Calculated properties

intermetallic BaPdIn (P-62m) by SevenNet-0 (machine-learned potential) => ΔH<sub>f</sub> -0.62 eV atom⁻¹
Nb3S4 (P63/m), Ti substituting for Nb, 1 in 12 by GFN1-xTB (tight binding) => D(E) averaged from about 0.4 eV below to about 0.4 eV above E<sub>F</sub> 0.954 states/eV per atom
intermetallic RuRh<sub>5</sub>Al<sub>6</sub> (Immm) by r2SCAN meta-GGA => unit cell dimension a 4.207 Å, b 5.959 Å, cell parameter along the c axis 12.61 Å, theoretical density 8.168 g/cc, average nearest-neighbour interatomic distance 2.565 Å, shortest interatomic distance d<sub>min</sub> 2.555 Å
scandium zirconium bismuth arsenide (Sc<sub>2</sub>Zr<sub>2</sub>BiAs) (I4mm), Zr<sub>Bi</sub>[0] center, supercell of 30 atoms by GGA-PBEsol => D(E) averaged from about 0.4 eV below to about 0.4 eV above E<sub>F</sub> 0.858 states/eV per atom
CrMn2C (Cmcm) by HSE06 hybrid DFT => D(E) averaged from about 0.4 eV below to about 0.4 eV above E<sub>F</sub> 0.592 states/eV per atom
(10-10)-oriented intermetallic SrNiCu<sub>2</sub>Ga<sub>4</sub> surface (R-3m), film thickness 5.9 Å by HSE03 => calculated VBM–CBM gap 0.00 eV
FePt5 (P4/mmm), (110) surface, 7.7 Å film by r2SCAN meta-GGA => magnetization M 0.74 μB per atom
(001)-oriented CsC<sub>2</sub>N<sub>5</sub> surface (C2/c), film thickness 15.0 Å by r2SCAN meta-GGA => surface energy σ 0.08 J/m2
(11-20)-oriented intermetallic Pt<sub>3</sub>Ni<sub>4</sub> surface (R-3m), film thickness 5.3 Å by r2SCAN meta-GGA => average nearest-neighbour interatomic distance 2.455 Å, film thickness (nucleus to nucleus) 4.122 Å, shortest interatomic distance d<sub>min</sub> 2.345 Å
TeSe2 (R-3m), sheet, 2 layers by optPBE-vdW (remark: doubtful: the reference from which the result counts may be unsound) => E<sub>vac</sub> − E<sub>VBM</sub> 5.85 eV
MgY<sub>2</sub>GeO<sub>6</sub> (R-3) by SevenNet-0 (machine-learned potential) => ΔH<sub>f</sub> -2.85 eV atom⁻¹
Si<sub>2</sub>CN<sub>4</sub> (Aea2) by DD-r2SCANH => calculated width of the largest electronic gap close to E<sub>F</sub> 7.233 eV, calculated E<sub>LUMO</sub> − E<sub>HOMO</sub> 7.233 eV
Sc7NiCl12 (R-3), neutral Sc interstitial, 40-atom cell, from the pure elements by MACE-MPA-0 (machine-learned potential) => E<sub>f</sub> 0.91 eV
K3ZrNb2O9 (P-3m1), Sb substituting for Nb, 1 in 6 by r2SCAN meta-GGA => D(E) averaged from about 0.4 eV below to about 0.4 eV above E<sub>F</sub> 0.390 states/eV per atom
Cu<sub>2</sub>ZnSiS<sub>2</sub>Te<sub>2</sub> (C2), Br<sub>S</sub> center, substitution level 1/8 by MACE-MPA-0 (machine-learned potential) => substitutional energy 0.51 eV
(110)-oriented intermetallic SrPtIn<sub>4</sub> surface (Cmcm), film thickness 8.8 Å by GGA-PBEsol (remark: doubtful) => D(E) averaged from about 0.2 eV below to about 0.2 eV above E<sub>F</sub> 0.540 states/eV per atom
Hf<sub>4</sub>SiGe<sub>3</sub> (Pm-3m) by r2SCAN meta-GGA => polycrystalline shear wave velocity 2.311 km/s, θ<sub>D</sub> from elastic constants 285.5 K
PdGeSe<sub>4</sub> (P-1) by rVV10 => D(E) averaged from about 0.4 eV below to about 0.4 eV above E<sub>F</sub> 0.396 states/eV per atom
CaPb4S5 (I4/m), neutral S vacancy (next to 1 Ca and 5 Pb), 30-atom cell, from the pure elements by PET-OMat-S (machine-learned potential) => E<sub>f</sub> 2.54 eV
indium gallium antimonide (In<sub>5</sub>GaSb<sub>6</sub>) (C2), (100) surface, film thickness 6.8 Å by GGA-PBEsol => E<sub>vac</sub> − E<sub>VBM</sub> 4.67 eV
Ta5VCN5 (P3m1) by TM => D(E) averaged from about 0.4 eV below to about 0.4 eV above E<sub>F</sub> 0.299 states/eV per atom
intermetallic Mg<sub>5</sub>Ga<sub>2</sub> (C2/c) by OFR2 => D(E) averaged from about 0.4 eV below to about 0.4 eV above E<sub>F</sub> 0.320 states/eV per atom
tantalum palladium telluride (TaPd<sub>6</sub>Te) (P4/mmm), V<sub>Te</sub>[0] center, relative to the pure elements, supercell of 32 atoms by MS0 (remark: doubtful: it includes the strain energy of another functional's geometry) => E<sub>f</sub> 1.73 eV
α-TiAu, Na<sub>Ti</sub> center, substitution level 1/16 by r2SCAN meta-GGA => unit cell dimension a 3.356 Å, cell parameter along the c axis 6.043 Å, mean dopant-site bond length (CN = 14) 3.030 Å, relative change in mean atomic volume 1.107 %